- HfWNb2O8 (Cmmm), lattice fixed to that of Nb2WTiO8: DFT (PBEsol) density of states within about 0.4 eV of the Fermi level 0.417 states/eV per atom
- WNb2TaC4 (R-3m), ordered, space group R-3m, 20% unlike pairs: hybrid DFT (HSE06) density of states within about 0.4 eV of the Fermi level 0.302 states/eV per atom
- Al6Zn2Zr3Hf (R3m): DFT (r2SCAN) density of states within about 0.4 eV of the Fermi level 0.460 states/eV per atom
- Al6Ag5 (Immm): hybrid DFT (HSE06) density of states within about 0.4 eV of the Fermi level 0.278 states/eV per atom
- NiPtCu4 (Pm): DFT (PBEsol) density of states within about 0.4 eV of the Fermi level 0.591 states/eV per atom
- CuAsN2 (P1): rev-vdW-DF2 density of states within about 0.4 eV of the Fermi level 0.441 states/eV per atom
- MoCuSe4 (P1), ordered, space group P1, 67% unlike pairs: DFT-LDA (remark: doubtful: a label or description may not fit the structure that was computed) density of states within about 0.4 eV of the Fermi level 0.558 states/eV per atom
- In4NP2Sb (P3m1), ordered, space group P3m1, 30% unlike pairs: DFT (PBEsol) density of states within about 0.4 eV of the Fermi level 0.135 states/eV per atom, energy relative to the P3m1 order with 40% unlike pairs 1.222 meV/atom
- Nb7Co6 (R-3m), +0.5% uniaxial strain along [11-20]: DFT (PBEsol) density of states within about 0.4 eV of the Fermi level 1.072 states/eV per atom, energy relative to the unstrained cell 0.230 meV/atom, uniaxial stress, positive in tension 1.539 GPa
- PtIrRuMo3 (Amm2), +1.2% [001] uniaxial strain: DFT (r2SCAN) density of states within about 0.4 eV of the Fermi level 0.758 states/eV per atom, uniaxial stress, positive in tension 3.846 GPa
- CdV4O10 (Amm2), -0.75% [001] uniaxial strain: DFT (PBEsol) density of states within about 0.4 eV of the Fermi level 0.245 states/eV per atom, spin polarisation near the Fermi level 83.01 %, largest spin moment on one atom 0.546 μB, energy relative to the unstrained cell 0.137 meV/atom, uniaxial stress, positive in tension -0.366 GPa
- PtCu3RuTa (Cc): BLYP density of states within about 0.4 eV of the Fermi level 0.712 states/eV per atom
- In5SbS4Te5 (P3m1), lattice fixed to that of Bi5SbS4Te5: GAM density of states within about 0.4 eV of the Fermi level 0.317 states/eV per atom
- Pt3Nb2S6Se4 (P3m1): r2SCAN+D3(BJ) density of states within about 0.4 eV of the Fermi level 0.282 states/eV per atom
- Sn6Se5 (C2/m), on the lattice of Pb6Se5: DFT (PBEsol) density of states within about 0.4 eV of the Fermi level 0.351 states/eV per atom
- Ag3AuZn (Cm), ordered, space group Cm, 56% unlike pairs: DFT (PBEsol) density of states within about 0.4 eV of the Fermi level 0.270 states/eV per atom, energy relative to the Cm order with 100% unlike pairs 11.12 meV/atom